[SevenNet-0+D3(BJ) (machine-learned potential)] BeCuGaSe3 (space group Cm): formation energy per atom = -0.5 eV per atom
[DFT (LDA)] K2Tl2SeS3 (space group Fmm2): formation energy per atom = -0.7 eV per atom
[AM05] Zr2AgZn (space group P4/mmm): formation energy per atom = -0.2 eV per atom
[WC] Sr2SnO2S2 (space group C2/m) (remark: doubtful: it includes the strain energy of another functional's geometry): formation energy per atom = -2.0 eV per atom
[DFT (LDA)] Ti4InGeC2 (space group P-6m2) (remark: doubtful: it includes the strain energy of another functional's geometry): formation energy per atom = -0.8 eV per atom
[DFT-r2SCAN] CdZn3SeTe3 (space group Amm2): formation energy per atom = -0.6 eV per atom
[DFT-r2SCAN] YRh3Ga2 (space group P6/mmm): formation energy per atom = -0.8 eV per atom
[DFT-HSE06] HfMnGa (space group I4mm): formation energy per atom = 0.3 eV per atom
[OFR2] Tl5Br3I2 (space group C2/m) (remark: doubtful: it includes the strain energy of another functional's geometry): formation energy per atom = -0.9 eV per atom
[r2SCAN+D3(BJ)] FrNa2AsSe4 (space group I-42m): formation energy per atom = -0.9 eV per atom
[r2SCAN+SOC] In5PAs2Sb2 (space group C2/m) (remark: doubtful: it includes the strain energy of another functional's geometry): formation energy per atom = -0.1 eV per atom
[DFT-PBEsol] SrLuAgSe3 (space group Cmcm): formation energy per atom = -1.5 eV per atom
[RPA@r2SCAN] ZrNb2CN2 (space group I4mm): formation energy per atom = -1.2 eV per atom
[r2SCAN+SOC] PtRh2Ga (space group Cmmm): formation energy per atom = -0.4 eV per atom
[PBEsol+SOC] Al5Bi2As2Sb (space group R3m) (remark: doubtful: it includes the strain energy of another functional's geometry): formation energy per atom = -0.1 eV per atom
[vdW-DF3-opt2] BeMgGe2As4 (space group I-42m) (remark: doubtful: it includes the strain energy of another functional's geometry): formation energy per atom = -0.2 eV per atom